Within r2SCAN+rVV10, C12H16N2O6S2 (P21/c) is found to have a quadrupole coupling size (S) of 2.43 MHz and a highest NQR line (S) of 1.36 MHz.

calcium nickel oxide (Ca2NiO4) (I4/mmm) was studied in r2SCAN+U, where its quadrupole coupling size (Ni) equals 5.83 MHz and its highest NQR line (Ni) equals 2.91 MHz.

Within r2SCAN+U, Mg1 Ni1 O6 Si2 (C2/c) is found to have a quadrupole coupling size (Ni) of 5.82 MHz, a highest NQR line (Ni) of 2.94 MHz, a field gradient Vzz (Si) of -4.11 ×10²¹ V/m² and a field gradient's asymmetry (Si) of 0.37.

Within r2SCAN, titanium zinc arsenide (Ti6ZnAs2) (P-62m) is found to have a quadrupole coupling size (As) of 24.9 MHz and a highest NQR line (As) of 12.5 MHz.

Within r2SCAN+U, Co1 K1 O9 P3 (P-6c2) is found to have a quadrupole coupling size (Co) of 94.0 MHz, a highest NQR line (Co) of 20.1 MHz, a field gradient Vzz (P) of -7.57 ×10²¹ V/m² and a field gradient's asymmetry (P) of 0.90.

Sr2NiZn intermetallic (R3m) was studied in r2SCAN+rVV10, where its quadrupole coupling size (Zn) equals 18.6 MHz and its highest NQR line (Zn) equals 5.58 MHz.

barium copper osmium oxide (BaCuOsO5) (C2/c) was studied in r2SCAN+U, where its quadrupole coupling size (Cu) equals 11.7 MHz and its highest NQR line (Cu) equals 5.88 MHz.

orthorhombic TiNiSi was studied in r2SCAN, where its quadrupole coupling size (Ni) equals 6.08 MHz, its highest NQR line (Ni) equals 3.17 MHz, its field gradient Vzz (Si) equals 1.31 ×10²¹ V/m² and its field gradient's asymmetry (Si) equals 0.60.

Zr2TaPd (P4/mmm) was studied in r2SCAN, where its quadrupole coupling size (Ta) equals 2251 MHz, its highest NQR line (Ta) equals 482 MHz, its field gradient Vzz (Pd) equals -9.64 ×10²¹ V/m², its field gradient's asymmetry (Pd) equals 0.00, its quadrupole coupling size (Pd) equals 154 MHz and its highest NQR line (Pd) equals 46.1 MHz.

Cl1 F6 Rb2 (I4/mmm) was studied in r2SCAN, where its quadrupole coupling size (Cl) equals 104 MHz and its highest NQR line (Cl) equals 52.1 MHz.

Within r2SCAN, lithium europium lutetium selenide (LiEuLuSe3) (C2/m) is found to have a quadrupole coupling size (Eu) of 128 MHz, a highest NQR line (Eu) of 38.3 MHz, a field gradient Vzz (Lu) of -1.07 ×10²¹ V/m², a field gradient's asymmetry (Lu) of 0.57, a quadrupole coupling size (Lu) of 90.4 MHz and a highest NQR line (Lu) of 18.7 MHz.

vanadium manganese boride (V2MnB2) (P4/mbm) was studied in r2SCAN, where its quadrupole coupling size (Mn) equals 23.0 MHz, its highest NQR line (Mn) equals 6.91 MHz, its field gradient Vzz (B) equals -0.06 ×10²¹ V/m², its field gradient's asymmetry (B) equals 0.89, its quadrupole coupling size (B) equals 0.054 MHz and its highest NQR line (B) equals 0.030 MHz.

Within r2SCAN, hafnium cobalt boride (HfCoB3) (Cmcm) is found to have a quadrupole coupling size (Co) of 25.5 MHz and a highest NQR line (Co) of 5.16 MHz.

Within r2SCAN, Gd1 H4 N1 O12 P4 (C2/c) is found to have a quadrupole coupling size (Gd) of 145 MHz and a highest NQR line (Gd) of 83.1 MHz.

Sc2NbCu intermetallic (P4/mmm) was studied in r2SCAN, where its quadrupole coupling size (Nb) equals 10.4 MHz, its highest NQR line (Nb) equals 1.74 MHz, its field gradient Vzz (Cu) equals -0.57 ×10²¹ V/m², its field gradient's asymmetry (Cu) equals 0.00, its quadrupole coupling size (Cu) equals 3.01 MHz and its highest NQR line (Cu) equals 1.51 MHz.

Within r2SCAN+U+rVV10, cobalt tantalum fluoride (CoTa2F12) (P-1) is found to have a quadrupole coupling size (Ta) of 402 MHz and a highest NQR line (Ta) of 84.9 MHz.

V2NiRh3 (Cmmm) was studied in r2SCAN, where its quadrupole coupling size (Ni) equals 4.53 MHz and its highest NQR line (Ni) equals 2.50 MHz.

HfMnNiAl5 intermetallic (I4mm) was studied in r2SCAN, where its quadrupole coupling size (Mn) equals 11.5 MHz, its highest NQR line (Mn) equals 3.45 MHz, its field gradient Vzz (Ni) equals 1.19 ×10²¹ V/m², its field gradient's asymmetry (Ni) equals 0.00, its quadrupole coupling size (Ni) equals 4.65 MHz and its highest NQR line (Ni) equals 2.33 MHz.

Cs5Sb2I2 (Cmce) was studied in r2SCAN+rVV10, where its quadrupole coupling size (I) equals 35.7 MHz and its highest NQR line (I) equals 10.6 MHz.

Within r2SCAN, SrHfZn4 intermetallic (P6/mmm) is found to have a quadrupole coupling size (Hf) of 151 MHz, a highest NQR line (Hf) of 32.4 MHz, a field gradient Vzz (Zn) of 6.10 ×10²¹ V/m², a field gradient's asymmetry (Zn) of 0.00, a quadrupole coupling size (Zn) of 18.0 MHz and a highest NQR line (Zn) of 5.40 MHz.

rubidium calcium neptunium chloride (RbCaNpCl6) (P-31c) was studied in r2SCAN+U, where its quadrupole coupling size (Ca) equals 0.429 MHz, its highest NQR line (Ca) equals 0.092 MHz, its field gradient Vzz (Cl) equals -2.80 ×10²¹ V/m², its field gradient's asymmetry (Cl) equals 0.61, its quadrupole coupling size (Cl) equals 5.53 MHz and its highest NQR line (Cl) equals 2.93 MHz.

Within r2SCAN+U, As2 O8 Sr1 V1 (C2/m) is found to have a quadrupole coupling size (V) of 9.05 MHz, a highest NQR line (V) of 1.84 MHz, a field gradient Vzz (As) of -7.17 ×10²¹ V/m², a field gradient's asymmetry (As) of 0.58, a quadrupole coupling size (As) of 54.0 MHz and a highest NQR line (As) of 28.5 MHz.

Within r2SCAN, copper titanium antimonide (Cu2TiSb) (P4/mmm) is found to have a quadrupole coupling size (Ti) of 18.7 MHz, a highest NQR line (Ti) of 4.00 MHz, a field gradient Vzz (Sb) of 22.2 ×10²¹ V/m², a field gradient's asymmetry (Sb) of 0.00, a quadrupole coupling size (Sb) of 292 MHz and a highest NQR line (Sb) of 87.6 MHz.

Within r2SCAN, Ga3 Ge2 O14 Pb3 Sb1 (P321) is found to have a quadrupole coupling size (Sb) of 49.1 MHz and a highest NQR line (Sb) of 14.7 MHz.